crystal & space group & case & theory & remark & result \\
\hline
interstitial hydrogen near the interfaces of SiO$_2$ on the polar basal faces of 4H-SiC & - & 1.0 Å into the 4H-SiC from interface 1, the Si face, (0001), of 4H-SiC against SiO2, bonded to 1 C + 1 Si at charge +1, bonded to 3 Si at charge -1 & hybrid DFT (HSE06) & one site in one model; its depth differs with its charge; this method missed its lab check; includes rebonding & total mass-weighted displacement, +1/-1 4.6 amu^½ Å \\
dimolybdenum carbide (Mo$_2$C) & Pbcn & vacancy-assisted nickel migration, on the Mo site, paired with a V_Mo, axes a < c < b, rich limits from the pure elements or spontaneous vacancy formation, competing phases ignored & PBEsol on r2SCAN geometries & the same calculation in r2SCAN missed its lab check; a lower path may be missing; diffusion in real samples may be far faster & E$_a$ for diffusion, equilibrium c$_v$, Mo-rich 5.34 eV; E$_a$ for diffusion, equilibrium c$_v$, C-rich 5.03 eV \\